{"formula": "Si₃N₄", "sg": "#176", "case": "beta-Si₃N₄ structure type, [0001] compression test, cell otherwise relaxed", "xc": "DFT-r2SCAN", "remark": "past the first instability in r2SCAN", "smallest silicon–nitrogen separation at maximum stress between atoms that were neighbours at zero strain [angstrom]": 1.61, "largest separation of initially neighbouring silicon and nitrogen atoms at the highest stress reached [angstrom]": 1.75}
{"formula": "gaseous Si(NH2)(NMe2)2⁻", "case": "singlet, anion of: amidobis(dimethylamido)silicon", "xc": "ωB97X-D3(BJ)", "shortest distance from the central silicon atom to a ligand nitrogen atom [angstrom]": 1.812, "longest Si–N distance from the central atom to a ligand [angstrom]": 1.842, "smallest N–Si–N bond angle [deg]": 95, "largest N–Si–N bond angle [deg]": 106}
{"formula": "gaseous Si(NMe2)3(NEtMe)⁺", "case": "doublet, cation of: tris(dimethylamino)(ethylmethylamino)silane", "xc": "ωB97X-D3(BJ)", "shortest distance from the central silicon atom to a ligand nitrogen atom [angstrom]": 1.686, "longest Si–N distance from the central atom to a ligand [angstrom]": 1.877, "smallest N–Si–N bond angle [deg]": 101, "largest N–Si–N bond angle [deg]": 116}
{"formula": "gaseous Si(NMe2)3(NEt2)", "xc": "PBE0-D3(BJ)", "smallest Si-N interatomic distance, central atom to ligand [angstrom]": 1.722, "longest Si-N bond length, centre to ligand [angstrom]": 1.725, "intrinsic atomic orbital partial charge on the central silicon [e]": 1.48, "QTAIM atomic charge q(Si) at the central atom [e]": 3.15}